gas-phase dissociative ionization e⁻ + AlH2(OSiMe3) → AlH(OSiMe3)⁺ (rearranged) + H + 2 e⁻ / CCSD(T)//ωB97X-D3(BJ) (remark: not checked against measurements) / thermodynamic threshold (T = 0 K) 10.11 eV
gas-phase ion-pair formation e⁻ + InMe2(iPr) → InMe2⁻ + iPr⁺ + e⁻ / B2GP-PLYP-D3(BJ)//ωB97X-D3(BJ) (remark: not checked against measurements) / thermodynamic threshold (T = 0 K) 8.35 eV
the gas-phase dissociative electron attachment e⁻ + HfCl2(OEt) → HfCl2⁻ + OEt / r²SCAN-D4//ωB97X-D3(BJ) (remark: not checked against measurements; a structure keeps a stray imaginary mode) / thermodynamic threshold (T = 0 K) 4.07 eV
the gas-phase dissociative electron attachment e⁻ + SeCl2 → SeCl⁻ + Cl / CCSD(T)//ωB97X-D3(BJ) (remark: not checked against measurements) / thermodynamic threshold (T = 0 K) -0.01 eV
gas-phase ion-pair dissociation e⁻ + TaCl(OH) → Ta(OH)⁺ + Cl⁻ + e⁻ / r²SCAN-D4//ωB97X-D3(BJ) (remark: not checked against measurements; a ground state's spin is unsure) / thermodynamic threshold (T = 0 K) 8.53 eV
gas-phase reaction e + (CF3CO)2O → CF3⁺ + CF3C(O)OCO + 2e, parent molecule: trifluoroacetic anhydride / ωB97M-V//ωB97X-D3(BJ) / thermodynamic threshold (T = 0 K) 12.75 eV
gas-phase dissociative ionization e⁻ + Mo(NtBu)2H2 → Mo(NtBu)H2 + NtBu⁺ (rearranged) + 2 e⁻ / ωB97M-V//ωB97X-D3(BJ) (remark: not checked against measurements; the double hybrid and the other functionals disagree) / thermodynamic threshold (T = 0 K) 10.88 eV
reaction CF2BrCF2Br(g) + e⁻ → CF2BrCF2⁺(g) + Br(g) + 2e⁻, parent molecule: 1,2-dibromotetrafluoroethane / ωB97M-V//ωB97X-D3(BJ) / thermodynamic threshold (T = 0 K) 11.52 eV